{"compound": "La₃EuO₄Cl₄", "space_group": "P4mm", "method": "r²SCAN+D3", "volume per atom [Å^3/atom]": 18.9}
{"compound": "Cs3AsS3", "space_group": "P21/c", "method": "a learned potential, on a structure that the potential relaxed and DFT didn't", "volume of the MLFF-optimized structure without DFT optimization [Å^3/atom]": 36.12, "MLFF formation energy E_form of the MLFF-optimised structure without DFT re-optimisation [eV/atom]": -1.104, "energy relative to competing phases from a machine-learning potential, on a geometry optimized with the potential but not with DFT [meV atom⁻¹]": 32}
{"compound": "Sr₃CuFe₂O₈", "space_group": "Pmmm", "method": "r²SCAN", "volume per atom [Å^3/atom]": 12.0}
{"compound": "TaNF", "space_group": "Pmmn", "method": "r²SCAN", "volume per atom [Å^3/atom]": 13.1}